[HSE06 on r2SCAN geometries] gallium arsenide GaAs [No. 216], Ga substituting for As at the As core of a 90° Shockley partial, Burgers vector 1/6⟨112⟩, line along ⟨110⟩, glide plane (111), core structure: glide set, with the double-period reconstruction, one defect per 16.0 Å of line (remark: not checked against measurements): most stable charge state at the dislocation core with the Fermi level at mid-gap = -2 e, stable q (bulk site, EF − EV = Eg/2) = -1 e, +1/0 charge-state transition energy in the bulk crystal, away from the dislocation, referenced to the bulk valence band edge = 0.13 eV, 0/-1 charge-state transition energy in the bulk crystal, away from the dislocation, referenced to the bulk valence band edge = 0.33 eV, -1/-2 charge-state transition energy in the bulk crystal, away from the dislocation, referenced to the bulk valence band edge = 0.73 eV
[transition-state theory on rev-vdW-DF2//r2SCAN+rVV10] a-SiO₂ slab with 4.1 surface OH per nm², reaction O-H* + Ru(PhEt)(Et-chd) → O-Ru(PhEt)(Et-chd·H)* (Ru(PhEt)(Et-chd) = (1-ethyl-1,4-cyclohexadiene)(ethylbenzene)ruthenium) at a full inhibitor layer of bis(dimethylamino)dimethylsilane (bound by SiMe2(NMe2)2 + H* → SiC4H12N* + C2H7N; 2.1 per nm²), lateral cell area 1.45 nm², under 10 Pa of gas (remark: not checked against measurements; a structure isn't fully relaxed; from a constrained structure, not a true saddle; includes a rearrangement of the surface; one patch of a glass that a learned potential made; the final products' energy is unknown; the slab has a lower form; with estimated vibrations): lg(r_net / s⁻¹) per site, competing pathways excluded, T = 150 °C = -43.2, lg(r_net / s⁻¹) per site, competing pathways excluded, T = 250 °C = -35.3, lg(r_net / s⁻¹) per site, competing pathways excluded, T = 350 °C = -30.0
[rev-vdW-DF2//r2SCAN+rVV10] initially bare bixbyite In2O3(111), after replacing 10.1 O per nm² by S, reaction O(surface) + 1/2 S2(g) → S(surface) + 1/2 O2(g), 1.78 nm² cell (remark: not checked against measurements; a rebuilt layer, which a real surface needn't reach): ΔEr averaged over coverage from 0 to this value = 1.04 eV
[ωB97M-V/C-PCM//B3LYP-D4] H₃O⁺-mediated Ge–O bond hydrolysis in Ge(OH)₃–OGe(OH)₃ (GeO₂ cluster model) in aqueous solution, 3 additional explicit water molecules, 1 M etchant, associative mechanism (remark: this method missed its lab check; probably too high, as the hydronium must stay beside the bond): Gibbs energy change ΔG for forming the prereaction complex from the separated reactants at 25 °C = 40.8 kJ/mol, G_rel of the 1st intermediate (adduct, T = 25 °C, referenced to separated reactants) = 66.8 kJ/mol, ΔG(IM2) relative to isolated reactants (adduct, T = 25 °C) = 50.7 kJ/mol, Gibbs free energy change at 25 °C from the isolated reactants to the third transition state (transfer of hydrogen) = 61.0 kJ/mol, Gibbs free energy of the third intermediate (adduct) relative to the separated reactants at 25 °C = 57.8 kJ/mol, relative Gibbs energy of TS4 (Ge-O bond breaking, 25 °C, separated reactants set to zero) = 49.5 kJ/mol
[HSE06 ΔSCF on r2SCAN+rVV10 geometries] amorphous InGaZnO₄ surface with OH at an areal density of 6.9 nm⁻², Cl atom (bonded to Si; Cl-Si 2.15 Å) of intact adsorbed SiHCl3, surface concentration Γ = 0.86 nm⁻² (remark: its lab check passed, but had no case like this; one small patch, and a learned potential made the glass; the surface is metastable, as it has a lower form; at best metastable, as a reacted form is lower; a bond of the surface opens): Cl 2p3/2 BE (vs. E_vac of the adsorbate-free surface, one-point calibration to experiment) = 203.52 eV
[r²SCAN] Rh [Fm-3m], Cd on Rh's site: defect relaxation volume (216-site supercell) = 5.0 Å3, distance from the point-defect atom to the closest rhodium atom = 2.74 Å, Q_Bader(Cd), defect atom = 0.46 e
[transition-state theory on rev-vdW-DF2//r2SCAN+rVV10] bare Ru(0001) surface, tricarbonyl(trimethylenemethane)ruthenium adsorbed on a full inhibitor layer of 1,3-dimethylimidazol-2-ylidene (bound by IMe → C5H7N2* + ½ H2; 3.8 per nm²), less one molecule per cell,, surface cell area 1.57 nm² (remark: not checked against measurements; the adsorbed precursor has a lower state, perhaps behind a barrier; with estimated vibrations): molecular desorption activation energy from the local Arrhenius slope at 250 °C = 0.59 eV, log10 of the molecular desorption rate constant in s⁻¹ at 150 °C = 10.5, log10 of the molecular desorption rate constant in s⁻¹ at 250 °C = 11.9, log10 of the molecular desorption rate constant in s⁻¹ at 350 °C = 12.8
[HSE06 on r2SCAN geometries] non-crystalline In-Zn oxide of metal composition In:Zn = 1:1, O atom (bonded to 2 In and 2 Zn at 1.92 to 2.44 Å), pristine, quenched model 2 (remark: such values missed their lab check; a learned potential made the glass): C_Q (e²qQ/h) of ¹⁷O = -1.35 MHz
[rev-vdW-DF2//r2SCAN+rVV10] Si(100)-(2×1) with two H per dimer, one on each dimer atom, reaction Si-H* + Mo(C6H6)2 → Si-Mo(C6H6)(C6H6·H)*, surface cell area 1.18 nm² (remark: not checked against measurements; a structure isn't fully relaxed): final-state energy with products adsorbed, relative to reactants at infinite separation = -0.34 eV
[scalar-relativistic CCSD(T)] an isolated pair of neutral Tc and Cs atoms, lowest electronic state found, spin-unrestricted (remark: unlike r2SCAN's): excess of α over β electrons at an interatomic distance of 0.5 Å = 2, excess of α over β electrons at an interatomic distance of 0.6 Å = 0.00, excess of α over β electrons at an interatomic distance of 1.8 Å = 2, excess of α over β electrons at an interatomic distance of 2 Å = 2
[r²SCAN] Rh_i in amorphous Ru₈₀P₂₀, inserted into the largest voids, then relaxed, average over sites (remark: not checked against measurements; a learned potential made the glass): solution energy with bulk rhodium as the reference state = 0.50 eV
[transition-state theory with Eckart tunneling on PBE0-D3(BJ)//ωB97X-D3(BJ)] gas-phase reaction TiCl4 + cyclo[CH2SiH2CH2SiH2] → Ti(CH2SiH2CH2SiH2Cl)Cl3, second reactant: a molecular model of a carbosilane ring of two Si; surface modeled: a low-k organosilicate (remark: not checked against measurements; another of the model's groups binds in the highest saddle, which may lie too low): log₁₀ of the rate coefficient in cm³ molecule⁻¹ s⁻¹ at 100 °C in the high-pressure limit = -31.5, log₁₀ of the rate coefficient in cm³ molecule⁻¹ s⁻¹ at 200 °C in the high-pressure limit = -28.0, log₁₀ of the rate coefficient in cm³ molecule⁻¹ s⁻¹ at 300 °C in the high-pressure limit = -25.7, log₁₀ of the rate coefficient in cm³ molecule⁻¹ s⁻¹ at 400 °C in the high-pressure limit = -24.0
[RPBE-D3(0) on r2SCAN+rVV10 geometries] one He atom on free-standing graphene with a 21.8° tilt boundary of pentagons and heptagons (remark: r2SCAN+rVV10 missed its lab check on the few such cases measured; partly strain, at r2SCAN+rVV10's lattice constant): permeation transition-state energy relative to the gas phase = 5.73 eV, permeation barrier from the physisorbed state = 5.75 eV
[ωB97M-V//ωB97X-D3(BJ)] gas-phase electron-impact dissociative ionization e + TiF₂(NH₃) → TiF₂⁺ + NH₃ + 2e (remark: not checked against measurements): thermochemical threshold Eth(0 K) = 9.05 eV
[r2SCAN+rVV10] free-standing HfO₂ slab (parent phase: non-polar orthorhombic Pbcn, orientation: (010), cation layers: 5), orientation given in the axes of a 4.9 × 5.7 × 5.2 Å cell, both faces clean (remark: not checked against measurements; the k-mesh can miss a band edge): mean electron affinity χ of the two faces, referenced to the bulk conduction band minimum = 2.45 eV
[r2SCAN+rVV10] a free-standing (0001) film of 12 cation layers cut from α (corundum, R-3c) Al2O3, indexed on a 4.8 × 4.8 × 13.0 Å cell, bare (remark: not checked against measurements; the k-mesh can miss a band edge): mean electron affinity χ of the two faces, referenced to the bulk conduction band minimum = -0.46 eV
[r2SCAN-D4//ωB97X-D3(BJ)] the gas-phase dissociation Ru(dmbd) → Ru + dmbd, dmbd: 2,3-dimethylbutadiene (remark: not checked against measurements; an atom's spin-orbit lowering may be too small): dissociation energy at 0 K = 2.54 eV
[PBEsol + Boltzmann transport with a constant mean free path] zirconium arsenide Zr₇As₄ [No. 12], r2SCAN-relaxed structure, b < c < a (remark: not checked against measurements): orbital magnetoresistance with the field perpendicular to the current (three-axis average, field × mean free path = 100 T nm) = 4.3 %, orbital magnetoresistance with the field perpendicular to the current (three-axis average, field × mean free path = 1000 T nm) = 97 %, orbital magnetoresistance with field parallel to current (average of three axes, B times mean free path = 100 T nm) = 2.3 %, orbital magnetoresistance with field parallel to current (average of three axes, B times mean free path = 1000 T nm) = 38 %
[optB88-vdW//rev-vdW-DF2] NH₃/γ-TiAl(110) (Al-terminated) (remark: the same calculation in rev-vdW-DF2 missed its lab check on binding energies): ΔG_ads (harmonic approximation, 200 °C, 10 Pa) = 0.22 eV, ΔG_ads (harmonic approximation, 300 °C, 10 Pa) = 0.43 eV, ΔG_ads (harmonic approximation, 400 °C, 10 Pa) = 0.64 eV
[rev-vdW-DF2//r2SCAN+rVV10] Pt(111) with 8.4 F/nm² on the terrace, etch step *PtF4 + *F → PtF5(g) (the Pt is an adatom, and takes F from the terrace), 1.07 nm² supercell (remark: not checked against measurements; its electronic state is in doubt): reaction energy to the adsorbed products, before desorption = 0.18 eV, ΔE_reaction (product adsorbed, most stable form found) = 0.12 eV
[r²SCAN] non-crystalline In-Zn oxide of metal composition In:Zn = 5:1, Zn atom (bonded to 5 O; 3.80 Å from the defect) at an O vacancy (charge +2; the missing O was bonded to 4 In; nearest metals In at 2.1 Å, In at 2.2 Å, In at 2.4 Å, In at 2.8 Å and In at 3.6 Å) (remark: not checked against measurements; a learned potential made the glass; without the cell's charged background, about 0.2 eV higher per unit of positive charge; with the core hole its sign may differ): ΔEB(Zn 1s, initial state) with respect to the pristine-film Zn average = 0.38 eV, initial-state ΔBE(Zn 1s) vs. the same atom without the defect = 0.23 eV
[PBE0-D4//rev-vdW-DF2] solid In(C17H30N3)(Me)2 (C17H30N3 has SMILES C1CCC(N=C([N-]C2CCCCC2)N2CCCC2)CC1), molecular crystal, space group Pbcn, 4 formula units per primitive cell, hypothetical packing copied from the Al analogue (remark: the same calculation in rev-vdW-DF2 missed its lab check on differences between like compounds; the real compound may be bridged, and far less volatile): static energy of sublimation ΔE_sub, phonons and molecular vibrations excluded = 125.6 kJ/mol, estimated sublimation enthalpy ΔH_sub at 298 K (static ΔE_sub − 2RT) = 120.7 kJ/mol, static sublimation energy (D4 dispersion term only) = 150.4 kJ/mol
[scalar-relativistic r2SCAN] isolated neutral As–Hf atom pair, collision treated classically, repulsive wall only, lowest state found, as a function of relative translational energy (remark: not checked against measurements): diffusion cross section at 100 eV = 4.65 Å², diffusion cross section at 300 eV = 2.97 Å², diffusion cross section at 1000 eV = 1.68 Å², diffusion cross section at 3000 eV = 0.942 Å²
[r²SCAN] gamma-Nb₄N₃: cell parameter a = 4.396 Å, lattice parameter c = 8.615 Å [experiment: a = 4.386, c = 8.683 Å (γ)]
[TASK on r2SCAN+rVV10 geometries] wurtzite Al₀.₆₇Sc₀.₃₃N(0001) film sandwiched between Ir-terminated IrAl(001) electrodes under short-circuit conditions, 8 cation layers, cation-ordered alloy with the minority species in zigzag chains, CsCl-structured IrAl strained into lattice match with the film, sharp-interface monodomain model (remark: the same calculation in HSE06 missed its lab check; the electrode is strained by up to 5.7%): Φn (P pointing away from the interface) = 2.18 eV, Schottky barrier for electrons ΦBn (P toward the contact) = 1.67 eV, p-type Schottky barrier with polarisation pointing away from the interface = 1.64 eV, hole barrier height for polarization directed toward the interface = 2.15 eV
[HSE06 on r2SCAN+rVV10 geometries] a free-standing (110) film of 6 cation layers cut from tetragonal (P42/nmc) ZrO2, indexed on a 3.6 × 3.6 × 5.2 Å cell, with 2 H2O taken up on each face per 26 Å² cell (remark: this method missed its lab check; sensitive to the arrangement of H; the k-mesh can miss a band edge): mean bulk-based ionization potential (IP) of the top and bottom surfaces = 6.81 eV
[ωB97X-D3(BJ)] gaseous Ni(EtCp)F, name: (ethylcyclopentadienyl)fluoronickel: stockholder (Hirshfeld) charge on Ni = 0.33 e, Hirshfeld fragment charge q(EtCp) = 0.03 e, stockholder (Hirshfeld) charge on F = -0.35 e, unpaired spin population on nickel from Hirshfeld analysis = 1.51, Hirshfeld spin population on the ethylcyclopentadienyl ligand = 0.36, unpaired spin population on fluorine from Hirshfeld analysis = 0.13
[r2SCAN+rVV10 with spin–orbit coupling] interstitial C inside the layer in free-standing monolayer InSe (remark: such values missed their lab check): (+2/+1) CTL above the VBM = -0.75 eV, (+2/+1) CTL below the CBM = 2.80 eV, ε(+2/+1) vs. vacuum = -6.99 eV, (−1/−2) CTL above the VBM = 2.31 eV, (−1/−2) CTL below the CBM = -0.26 eV, ε(-1/-2) vs. vacuum = -3.93 eV
[HSE06 on r2SCAN geometries] amorphous In-Ga-Zn oxide (In:Ga:Zn = 1:1:2), O atom (neighbours In at 2.14 Å (which has 4 O), In at 2.28 Å (6 O), In at 2.32 Å (5 O), In at 2.32 Å (6 O); 2.75 Å from the defect) at an O vacancy (charge +1; the missing O was bonded to 2 In and 2 Zn; nearest metals Zn at 2.0 Å, In at 2.1 Å, In at 2.3 Å, Zn at 2.5 Å and In at 3.2 Å) (remark: a learned potential made the glass; this form is never the stable one in HSE06): l = 0 component of the spin population in the atom's PAW augmentation sphere = 0.008 electrons, p-electron spin moment of the atom within its PAW sphere = 0.042 electrons
[ωB97X-D3(BJ)] gaseous MoMeCl4⁻, triplet, anion of: tetrachloro(methyl)molybdenum: minimum Hirshfeld atomic spin population ρs(Cl) = 0.05, maximum Hirshfeld spin population on a single Cl atom = 0.11
[r2SCAN with semicore states] a-InGaZnO (In:Ga:Zn = 5:1:3), O atom (bonded to 2 In and 2 Zn at 1.93 to 2.20 Å), pristine, quenched model 2 (remark: such values missed their lab check; a learned potential made the glass): C_Q (e²qQ/h) of ¹⁷O = -3.54 MHz
[optB88-vdW//rev-vdW-DF2] elementary step SiClOC(CH₃)(CHC(CH₃)(O))* → SiOC(CH₃)(CHC(CH₃)(O))* + Cl* over the Si-terminated CoSi₂(111) slab (remark: the same calculation in rev-vdW-DF2 missed its lab check): activation barrier relative to the adsorbed reactant = 1.02 eV